TaAsO5 [P4/n], (100) slab, 6.6 Å thick
functional: HSE
average distance from each atom to its closest neighbor: 1.726 Å
extent of the slab's atomic coordinates along the surface normal: 6.682 Å
shortest interatomic distance: 1.596 Å

IrAl3 [P63/mmc], (0001) slab, 7.7 Å thick
functional: r²SCAN
average distance from each atom to its closest neighbor: 2.499 Å
extent of the slab's atomic coordinates along the surface normal: 6.279 Å
shortest interatomic distance: 2.473 Å

La2Ni4P3 [I-4m2], (100) slab, 3.9 Å thick
functional: r²SCAN
average distance from each atom to its closest neighbor: 2.348 Å
extent of the slab's atomic coordinates along the surface normal: 2.694 Å
shortest interatomic distance: 2.163 Å

AuZnGe [F-43m], (110) surface, 4.3 Å film
functional: r²SCAN
average distance from each atom to its closest neighbor: 2.560 Å
extent of the slab's atomic coordinates along the surface normal: 2.236 Å
shortest interatomic distance: 2.536 Å

CdIn4P4Se [R3m], (11-20) slab, 8.4 Å thick
functional: r²SCAN
average distance from each atom to its closest neighbor: 2.524 Å
extent of the slab's atomic coordinates along the surface normal: 6.878 Å
shortest interatomic distance: 2.484 Å

Ta5Ga3 [I4/mcm], (101) slab, 11.3 Å thick
functional: r²SCAN
average distance from each atom to its closest neighbor: 2.650 Å
extent of the slab's atomic coordinates along the surface normal: 9.781 Å
shortest interatomic distance: 2.559 Å

HfPdSb [Pnma], (010) slab, 6.5 Å thick
functional: r²SCAN
average distance from each atom to its closest neighbor: 2.691 Å
extent of the slab's atomic coordinates along the surface normal: 5.384 Å
shortest interatomic distance: 2.563 Å

ordered Ta0.5Nb0.5Ge2 [C2/m], (100) slab, 8.5 Å thick
functional: r²SCAN
average distance from each atom to its closest neighbor: 2.641 Å
extent of the slab's atomic coordinates along the surface normal: 6.644 Å
shortest interatomic distance: 2.620 Å